Computed values

HSE run on ZrSn2PtS8 (P3m1), +2% uniaxial strain along [1-100] finished: calculated bandgap energy = 1.33 eV
HSE12 run on AgIr2Cu21 (P2/m) finished: calculated bandgap energy = 0.00 eV
HSEsol run on HfRhIn5 (P4/mmm) finished: calculated bandgap energy = 0.00 eV
HSE run on ThCuPO (P4/nmm), -1% biaxial strain in the (110) plane finished: calculated bandgap energy = 0.00 eV
HSE12 run on C2Br6Zn (P21/c), at 2 GPa finished: calculated bandgap energy = 3.77 eV
HSE06+D3 run on Mg2Ga2S5 (P-3m1), +2% biaxial strain in the (0001) plane finished: calculated bandgap energy = 2.21 eV
HSE run on Nb2CoCu (I4/mmm), +3% uniaxial strain along [110] finished: calculated bandgap energy = 0.00 eV
vdW-DF-C09 run on epsilon-Ag3Sn (Pmmn), +2% biaxial strain in the (100) plane finished: calculated bandgap energy = 0.00 eV; vs expt.: unstrained Ag3Sn (Pmmn): band gap 0 eV (a metal, no gap)
rev-vdW-DF2 run on Sn5Ge3O8 (P4mm) finished: calculated bandgap energy = 0.55 eV
HSE run on Gd3YCd12 (P-6m2) finished: calculated bandgap energy = 0.00 eV
HSE06+D3 run on C9H6FNO3Te (P-1) finished: calculated bandgap energy = 2.58 eV
GGA-PBEsol run on Sb3GaS4Te2 (Cm) finished: calculated bandgap energy = 0.00 eV
RS-DDH run on NaSnCl3 (Pm), on the lattice of CuSnCl3 finished: calculated bandgap energy = 4.87 eV
HSE run on LaTa2Sn2 (I4/mmm), on the lattice of LaTa2Ge2 finished: calculated bandgap energy = 0.00 eV
r²SCAN run on HfTi2GeO8 (Cmmm) finished: calculated bandgap energy = 2.26 eV
r2SCAN+D3(BJ) run on C10H8N2S2 (P21/c), at 1 GPa finished: calculated bandgap energy = 2.82 eV